First-principles data

- Ru(0001) with 1 ML of H in fcc sites, surface Ru atom (bonded to 4 H and 9 Ru; 0.1 Å above the adsorbate-free surface's top heavy atom) beside intact adsorbed SO2, surface coverage 0.99 nm⁻²: PBEsol ΔSCF on r²SCAN+rVV10 geometries (remark: a bond of the surface opens) binding energy of the Ru 3d5/2 photoemission line (zero at the Fermi level, calibrated using one measured line) 279.90 eV, Ru 3d5/2 core-level shift with respect to the substrate line -0.10 eV